Relaxed structures from a DFT study of iPrOH adsorbed on bare Si0.5Ge0.5(100), with buckled dimers (p(2×2))

They can include metastable forms and reference structures, such as a clean host or a free molecule. Learned potentials proposed many of the starting structures, and made any amorphous part.

A slab (C3Ge28H24OSi28), relaxed in r2SCAN+rVV10 with the first 32 atoms held:
84
Lattice="11.0667 0 0 0 11.0667 0 0 0 31" pbc="T T F"
H 3.598 0.842 5.015
H 9.121 0.841 5.006
H 4.704 1.916 5.021
H 10.257 1.954 5.036
H 0.807 3.582 5.037
H 6.372 3.599 5.017
H 1.93 4.685 5.029
H 7.483 4.721 5.046
H 9.133 6.326 5.044
H 3.584 6.371 5
H 4.724 7.489 5.036
H 10.237 7.505 5.044
H 0.831 9.102 5.049
H 6.342 9.119 5.042
H 1.928 10.234 5.017
H 7.467 10.225 5.018
Ge 2.767 0 5.959
Ge 8.3 0 5.959
Si 0 2.767 5.959
Ge 5.533 2.767 5.959
Ge 2.767 5.533 5.959
Si 8.3 5.533 5.959
Si 0 8.3 5.959
Si 5.533 8.3 5.959
Si 1.383 1.383 7.343
Ge 6.917 1.383 7.343
Si 4.15 4.15 7.343
Ge 9.683 4.15 7.343
Si 1.383 6.917 7.343
Si 6.917 6.917 7.343
Ge 4.15 9.683 7.343
Ge 9.683 9.683 7.343
Si 2.71 2.829 8.671
Si 0.038 5.525 8.7
Ge 5.544 5.516 8.724
Ge 2.769 8.254 8.74
Si 8.246 8.324 8.688
Si 5.547 11.062 8.715
Ge 0.006 0.03 8.765
Ge 8.347 2.717 8.791
Ge 4.093 1.395 9.971
Ge 9.645 6.912 9.978
Si 1.403 9.665 10.048
Si 1.348 4.149 10.134
Si 6.945 4.134 10.062
Si 9.733 1.381 10.243
Ge 4.186 6.903 10.227
Ge 6.902 9.695 10.178
Si 2.761 11.047 11.331
Ge 5.516 2.773 11.406
Si 8.27 5.541 11.354
Ge 11.023 8.326 11.395
Si 0.047 2.765 11.577
Ge 2.708 5.512 11.619
Si 5.541 8.323 11.629
Ge 8.361 11.053 11.673
Si 1.502 1.305 12.796
Si 7.033 6.918 12.845
Si 4.049 9.74 12.833
Ge 9.616 4.211 12.868
Ge 6.98 1.535 13.03
Ge 4.052 4.011 13.035
Ge 1.451 7.113 13.012
Si 9.704 9.527 12.994
Si 4.856 0.7 13.623
Si 6.162 4.898 13.626
Si 10.396 6.319 13.647
Si 0.608 10.479 13.888
Ge 3.12 2.181 14.474
Ge 7.848 3.379 14.501
Ge 8.678 7.831 14.473
Ge 2.426 8.878 14.502
H 9.959 1.441 14.86
O 0.287 0.099 15.619
H 8.811 10.504 15.826
H 1.118 0.52 15.908
C 10.219 1.071 15.857
H 0.511 2.704 16.247
C 9.09 0.281 16.458
H 8.223 0.937 16.556
C 10.741 2.186 16.722
H 9.938 2.909 16.873
H 9.365 10.971 17.445
H 11.053 1.808 17.699

A slab (C3Ge28H24OSi28), relaxed in r2SCAN+rVV10 with the first 32 atoms held:
84
Lattice="11.0667 0 0 0 11.0667 0 0 0 31" pbc="T T F"
H 3.598 0.842 5.015
H 9.121 0.841 5.006
H 4.704 1.916 5.021
H 10.257 1.954 5.036
H 0.807 3.582 5.037
H 6.372 3.599 5.017
H 1.93 4.685 5.029
H 7.483 4.721 5.046
H 9.133 6.326 5.044
H 3.584 6.371 5
H 4.724 7.489 5.036
H 10.237 7.505 5.044
H 0.831 9.102 5.049
H 6.342 9.119 5.042
H 1.928 10.234 5.017
H 7.467 10.225 5.018
Ge 2.767 0 5.959
Ge 8.3 0 5.959
Si 0 2.767 5.959
Ge 5.533 2.767 5.959
Ge 2.767 5.533 5.959
Si 8.3 5.533 5.959
Si 0 8.3 5.959
Si 5.533 8.3 5.959
Si 1.383 1.383 7.343
Ge 6.917 1.383 7.343
Si 4.15 4.15 7.343
Ge 9.683 4.15 7.343
Si 1.383 6.917 7.343
Si 6.917 6.917 7.343
Ge 4.15 9.683 7.343
Ge 9.683 9.683 7.343
Si 2.714 2.827 8.674
Si 0.05 5.524 8.7
Ge 5.544 5.516 8.723
Ge 2.769 8.255 8.744
Si 8.242 8.326 8.686
Si 5.536 11.061 8.714
Ge 0.006 0.03 8.765
Ge 8.348 2.716 8.787
Ge 4.094 1.397 9.983
Ge 9.639 6.903 9.963
Si 6.939 4.122 10.055
Si 1.366 4.155 10.142
Si 1.406 9.671 10.056
Si 9.736 1.383 10.239
Ge 4.186 6.904 10.231
Ge 6.889 9.692 10.173
Si 8.272 5.533 11.327
Ge 5.504 2.776 11.406
Ge 11.029 8.315 11.392
Si 2.755 11.05 11.357
Si 0.044 2.781 11.567
Ge 2.75 5.493 11.645
Si 5.546 8.31 11.64
Ge 8.328 0.006 11.651
Si 1.502 1.371 12.833
Si 7.043 6.866 12.81
Si 4.062 9.751 12.847
Ge 9.605 4.202 12.854
Ge 6.987 1.56 13.03
Ge 4.147 4.008 13.035
Ge 1.447 7.088 13.015
Si 9.633 9.536 12.983
Si 4.866 0.724 13.63
Si 10.39 6.295 13.641
Si 0.628 10.418 13.591
Si 6.169 4.973 13.928
Ge 8.665 7.813 14.44
Ge 3.142 2.213 14.51
Ge 2.35 8.936 14.456
Ge 7.937 3.319 14.552
H 4.478 7.041 14.899
O 5.877 5.7 15.655
H 3.342 4.995 15.793
H 6.703 6.165 15.889
C 4.723 6.649 15.891
H 6.05 8.29 16.35
C 3.595 5.829 16.45
H 2.715 6.469 16.542
C 5.211 7.75 16.794
H 4.396 8.459 16.944
H 3.853 5.434 17.434
H 5.508 7.353 17.768

A slab (C3Ge28H24OSi28), relaxed in r2SCAN+rVV10 with the first 32 atoms held:
84
Lattice="11.0667 0 0 0 11.0667 0 0 0 31" pbc="T T F"
H 3.598 0.842 5.015
H 9.121 0.841 5.006
H 4.704 1.916 5.021
H 10.257 1.954 5.036
H 0.807 3.582 5.037
H 6.372 3.599 5.017
H 1.93 4.685 5.029
H 7.483 4.721 5.046
H 9.133 6.326 5.044
H 3.584 6.371 5
H 4.724 7.489 5.036
H 10.237 7.505 5.044
H 0.831 9.102 5.049
H 6.342 9.119 5.042
H 1.928 10.234 5.017
H 7.467 10.225 5.018
Ge 2.767 0 5.959
Ge 8.3 0 5.959
Si 0 2.767 5.959
Ge 5.533 2.767 5.959
Ge 2.767 5.533 5.959
Si 8.3 5.533 5.959
Si 0 8.3 5.959
Si 5.533 8.3 5.959
Si 1.383 1.383 7.343
Ge 6.917 1.383 7.343
Si 4.15 4.15 7.343
Ge 9.683 4.15 7.343
Si 1.383 6.917 7.343
Si 6.917 6.917 7.343
Ge 4.15 9.683 7.343
Ge 9.683 9.683 7.343
Si 2.712 2.829 8.67
Si 0.043 5.526 8.702
Ge 5.547 5.518 8.721
Ge 2.771 8.254 8.74
Si 8.244 8.325 8.69
Si 5.54 11.063 8.719
Ge 11.065 0.031 8.761
Ge 8.346 2.717 8.789
Ge 4.114 1.427 9.982
Ge 9.655 6.925 9.979
Si 1.423 9.694 10.037
Si 1.348 4.14 10.135
Si 6.957 4.149 10.059
Si 9.717 1.367 10.244
Ge 4.185 6.895 10.226
Ge 6.887 9.682 10.18
Si 2.775 0 11.328
Ge 5.575 2.772 11.412
Si 8.29 5.55 11.353
Ge 0.014 8.325 11.392
Si 0.038 2.747 11.565
Ge 2.747 5.469 11.62
Si 5.532 8.305 11.643
Ge 8.325 11.047 11.677
Si 1.489 1.321 12.822
Si 4.033 9.756 12.806
Ge 9.594 4.154 12.86
Si 7.014 6.869 12.854
Ge 6.908 1.502 13.031
Ge 4.063 3.95 13.042
Ge 1.456 7.048 13.008
Si 9.643 9.495 12.989
Si 6.178 4.818 13.63
Si 10.408 6.233 13.645
Si 0.644 10.356 13.588
Si 4.878 0.572 13.931
Ge 2.388 8.878 14.441
Ge 3.078 2.185 14.529
Ge 7.875 3.298 14.523
Ge 8.708 7.754 14.453
H 6.588 9.596 14.913
O 5.172 10.923 15.659
H 7.698 0.569 15.852
C 6.323 9.975 15.904
H 4.343 10.467 15.901
H 4.994 8.323 16.318
C 7.439 10.791 16.494
H 8.319 10.153 16.589
C 5.823 8.861 16.785
H 6.638 8.154 16.941
H 7.164 0.103 17.479
H 5.507 9.245 17.758

A slab (C3Ge28H24OSi28), relaxed in r2SCAN+rVV10 with the first 32 atoms held:
84
Lattice="11.0667 0 0 0 11.0667 0 0 0 31" pbc="T T F"
H 3.598 0.842 5.015
H 9.121 0.841 5.006
H 4.704 1.916 5.021
H 10.257 1.954 5.036
H 0.807 3.582 5.037
H 6.372 3.599 5.017
H 1.93 4.685 5.029
H 7.483 4.721 5.046
H 9.133 6.326 5.044
H 3.584 6.371 5
H 4.724 7.489 5.036
H 10.237 7.505 5.044
H 0.831 9.102 5.049
H 6.342 9.119 5.042
H 1.928 10.234 5.017
H 7.467 10.225 5.018
Ge 2.767 0 5.959
Ge 8.3 0 5.959
Si 0 2.767 5.959
Ge 5.533 2.767 5.959
Ge 2.767 5.533 5.959
Si 8.3 5.533 5.959
Si 0 8.3 5.959
Si 5.533 8.3 5.959
Si 1.383 1.383 7.343
Ge 6.917 1.383 7.343
Si 4.15 4.15 7.343
Ge 9.683 4.15 7.343
Si 1.383 6.917 7.343
Si 6.917 6.917 7.343
Ge 4.15 9.683 7.343
Ge 9.683 9.683 7.343
Si 2.711 2.826 8.673
Si 0.04 5.519 8.697
Ge 5.544 5.519 8.724
Ge 2.77 8.258 8.74
Si 8.243 8.323 8.688
Si 5.542 11.062 8.716
Ge 0.007 0.031 8.765
Ge 8.35 2.717 8.789
Ge 4.088 1.392 9.98
Ge 9.643 6.904 9.969
Si 1.349 4.145 10.137
Si 6.949 4.136 10.058
Si 1.408 9.671 10.05
Si 9.734 1.382 10.244
Ge 4.187 6.908 10.227
Ge 6.895 9.694 10.177
Ge 5.527 2.771 11.398
Si 8.27 5.543 11.355
Ge 11.027 8.315 11.372
Si 2.751 11.056 11.354
Si 0.049 2.763 11.585
Ge 2.717 5.509 11.614
Si 5.536 8.326 11.64
Ge 8.356 11.052 11.663
Si 1.507 1.326 12.838
Ge 9.612 4.205 12.87
Si 7.038 6.924 12.853
Si 4.043 9.745 12.855
Ge 6.976 1.528 13.028
Ge 4.071 4.014 13.021
Ge 1.445 7.104 12.998
Si 9.712 9.524 12.956
Si 4.845 0.714 13.639
Si 6.175 4.898 13.629
Si 10.394 6.312 13.644
Si 0.602 10.479 13.873
Ge 3.129 2.22 14.5
Ge 7.855 3.366 14.506
Ge 8.693 7.845 14.46
Ge 2.4 8.869 14.494
H 9.941 1.386 14.955
O 0.215 0.002 15.604
C 10.201 0.991 15.941
H 8.672 10.533 15.896
H 0.614 2.505 16.322
H 0.354 10.414 16.304
C 9.038 0.258 16.551
H 8.228 0.97 16.719
C 10.809 2.063 16.805
H 10.062 2.842 16.965
H 9.312 10.89 17.517
H 0.038 1.662 17.777
